When trigonal TaBS (space group P-3m1) is calculated with r2SCAN+rVV10, the mean Bader basin volume (Ta) is 11.5 Å³, the mean Bader basin volume (B) is 8.6 Å³ and the mean Bader basin volume (S) is 22.0 Å³.